Computed values

[transition-state theory on HSE06-D3(BJ)//r2SCAN+rVV10] Si(001)-(2×1), bare except at the reaction site, reaction SiH2CH3* → SiH(CH3)* + H* (decomposition of an adsorbed fragment; the group's H moves to a surface Si atom that is bonded to its site, and its Si atom bonds to a surface Si atom that is bonded to its site) at neighbouring atoms of two dimers in one row (Si-SiH2CH3 and Si-H), periodic surface cell, 2.36 nm² (remark: r2SCAN+rVV10 missed its lab check on barriers; a bare dimer is flat rather than buckled in some state): log10 of the rate constant of crossing the barrier in s⁻¹ (400 °C) = 8.0, log10 of the rate constant of crossing the barrier in s⁻¹ (600 °C) = 9.0, log10 of the rate constant of crossing the barrier in s⁻¹ (800 °C) = 9.5, log10 of the rate constant of crossing the barrier in s⁻¹ (1000 °C) = 9.9
[transition-state theory on HSE06-D3(BJ)//r2SCAN+rVV10] OH-terminated α-cristobalite SiO2(101) with 4.9 OH nm⁻² as single silanols, reaction O-SiH(NMe2)2* + NH2 → O-SiH(NMe2)(NMeCH2)* + NH3 (hydrogen abstraction by a radical; following O-H* + SiH(NMe2)3 → O-SiH(NMe2)2* + HNMe2; the grafted Si is bonded to one O of the surface), slab area 1.63 nm² per cell (remark: not checked against measurements; depends by tenths of an eV on whether the radical is hydrogen-bonded; depends on whether the radical takes a hydrogen bond): log10 of the rate constant of crossing the barrier in s⁻¹ (from the adsorbed state, 300 °C) = 11.2